{"formula": "anatase TiO2", "sg": "I41/amd", "case": "vacancy of Ti next to interstitial H", "xc": "DFT (r2SCAN)", "metastable (−/2−) double acceptor level above the valence band [eV]": 1.21, "metastable (2−/3−) triple acceptor level above the valence band [eV]": 0.37}
{"formula": "β-Si3N4", "case": "complex of a substitutional P impurity at the Si site and a substitutional B impurity at the Si site", "xc": "hybrid DFT (HSE06)", "remark": "shallow levels aren't counted", "q_max (most positive stable charge) [e]": 1}